DFT results

vdW-DF2 run on pentavanadium octasulfide (space group C2/m) (remark: doubtful: the moment doesn't fit the electron count, so bands are partly filled on this k-mesh) finished: calculated gap between the highest occupied and lowest unoccupied levels = 0.000 eV
DFT-HSE06 run on VNi5 (space group Cmmm), (100) slab, 7.0 Å film finished: electronic density of states near the Fermi level (within about 0.2 eV) = 0.536 states/eV per atom
DFT-PBEsol run on Sc3Ga (space group P63/mmc), (10-10) surface, 10.7 Å film finished: surface energy per unit area = 1.5 J/m2
r2SCAN+D3(BJ) run on La3BiO6 (space group R-3), substitutional Br impurity at the O site (BrO) (site 2 of 2), 1 in 24 (remark: doubtful: it includes the strain energy of another functional's geometry) finished: substitution energy = 2.3 eV
r2SCAN+SOC run on Mg4IrCu (space group P4/mmm), (101) slab, 9.1 Å film finished: calculated band-gap energy = 0.0 eV
r2SCAN+rVV10 run on Mn2ZnGa (space group Fm-3m), (110) surface, 8.3 Å film finished: work function φ = 4.3 eV
DFT-r2SCAN run on tin selenide, substitutional Sb impurity at the Sn site (SbSn) in a sheet, 1 in 18 (remark: doubtful) finished: total magnetic moment per cell = 1 μ_B, maximum local spin moment = 0.237 μ_B
DFT-PBEsol run on TiNb2Mo3 (space group Cmm2), (010) slab, 6.8 Å film finished: work function φ = 4.7 eV
TASK run on Mg2GeSe4 (space group I-42m), (101) slab, 15.7 Å film finished: valence band maximum below the vacuum level = 6.5 eV
r2SCAN+D3(BJ)-ATM run on La2Pd4GaAs3 (space group C222), substitutional Au impurity at the Pd site (AuPd) (site 3 of 3), 1 in 12 finished: substitution energy = 0.8 eV
rev-vdW-DF2 run on W3SnS7Se (space group P3m1), substitutional As impurity at the S site (AsS) (site 7 of 7), 1 in 21 finished: electronic density of states near the Fermi level (within about 0.4 eV) = 0.178 states/eV per atom
DFT-HSE06 run on La3GaO (space group C2/m), (110) slab, 12.4 Å film (remark: doubtful: it includes the strain energy of another functional's geometry) finished: surface energy per unit area = 0.8 J/m2
DFT-HSE06 run on SrAgIn2 (space group Cmcm), neutral Ag vacancy (VAg), 32-atom cell finished: electronic density of states near the Fermi level (within about 0.4 eV) = 0.341 states/eV per atom
DFT-HSE06 run on Ag4Cu (space group I4/mmm) finished: electronic density of states near the Fermi level (within about 0.4 eV) = 0.222 states/eV per atom
TASK run on CsCdVCl6 (space group P312), neutral Cl interstitial (Cl_i), 27-atom cell (remark: doubtful) finished: calculated largest energy gap near the Fermi level = 0.854 eV
DFT-PBEsol run on Mg3PdAu (space group Cmcm) finished: lowest optical phonon frequency at Γ (imaginary shown as negative) = 35.11 cm-1
HISS run on ZrPd2Al5, slab model of the (100) surface, about 10 Å thick (on the ordered crystal's own axes), with Ga for the outermost Al finished: work function φ = 4.6 eV
DFT-PBEsol run on Pb2Cd2S3Te (space group P1), neutral S vacancy (VS) (site 2 of 3), 32-atom cell, from the pure elements finished: defect formation energy = 2.0 eV
DFT-PBEsol run on gamma-yttrium disilicate, substitutional B impurity at the Si site (BSi), 1 in 8 (remark: doubtful: the cell isn't fully relaxed) finished: substitution energy = 4.2 eV
DFT-r2SCAN run on ilmenite-type ZnSiO3 (space group R-3), Pt substituting for Zn, 25% Pt finished: total magnetic moment per cell = 2 μ_B, maximum local spin moment = 1.275 μ_B
DFT-PBEsol run on Cs2PdH2 (space group Pnnm), (001) slab, 16.3 Å film finished: valence band maximum below the vacuum level = 3.0 eV
DFT-r2SCAN run on NaO2Cl (space group C2/c), (100) slab, 11.6 Å film finished: electron affinity χ = 2.4 eV
DFT-HSE06 run on PtPd2Au (space group C2/m), substitutional In impurity at the Au site (InAu), 1 in 9 finished: substitution energy = -1.7 eV
r2SCAN+D3(BJ) run on Hf3Ti2Se10 (space group P-3m1), Cl substituting for Se (site 3 of 5), 1 in 30 finished: substitution energy = -0.5 eV